Calculated properties

According to transition-state theory on optB88-vdW//r2SCAN+rVV10, Mo(CO)6 adsorbed on a full inhibitor layer of butyltrihydroxysilane (bound by Si(nBu)(OH)3 + H* → SiC4H11O2* + H2O; 2.8 per nm²), less one molecule per cell, on a-SiO₂ with a surface OH coverage of 4.1 per nm² (1.45 nm² cell) (remark: not checked against measurements; one patch of a glass that a learned potential made; the slab has a lower form; with estimated vibrations) has an activation energy for molecular desorption from the Arrhenius equation at 250 °C of 0.93 eV, a log10(k_des/s⁻¹) for molecular desorption at 150 °C of 5.3, a log10(k_des/s⁻¹) for molecular desorption at 250 °C of 7.4 and a log10(k_des/s⁻¹) for molecular desorption at 350 °C of 8.9.